DFT results

Crystal	Symmetry	Functional	Remark	Formation energy [eV/atom]
Lu$_{2}$Os$_{2}$O$_{7}$ pyrochlore	-	rSCAN	doubtful: it includes the strain energy of another functional's geometry	-2.29
C4N5S3	P-1	rVV10	-	0.27
Sc$_{2}$In$_{3}$YSb$_{6}$	#156	SCAN	doubtful: it includes the strain energy of another functional's geometry	-0.46
Sn2Cd2SeTe3	R-3m	r²SCAN	-	-0.37
V$_{6}$C$_{3}$P	#146	r²SCAN	-	-0.53
Ru$_{3}$MoN$_{2}$	#156	PET-MAD-S 1.6 (machine-learned potential)	-	0.30
Ba2AgAu4Sb3	P-4m2	HSE	doubtful: it includes the strain energy of another functional's geometry	-0.64
NaNiTl$_{2}$F$_{6}$	#139	SOGGA	-	-1.88
AgIn$_{3}$	#59	GGA-PBEsol	-	0.01
PtTaSe$_{4}$	#12	rev-vdW-DF2	-	-0.46
A15 Nb$_{3}$Ge	-	optB88-vdW	-	-0.26
CrTe$_{2}$F	#166	MS-B86bl	doubtful: it includes the strain energy of another functional's geometry	-0.56
LiIn$_{5}$S$_{4}$Se$_{4}$	#111	SevenNet-0 (machine-learned potential)	-	-0.64
AgAlGeS$_{4}$	#1	GGA-PBEsol	doubtful: it relaxed to a cell whose proportions differ from the given one's by over 8%	-0.49
Ba$_{4}$YBiO$_{8}$	#65	HSE	-	-2.57
Mo$_{4}$Ni	#69	GGA-PBEsol	-	0.03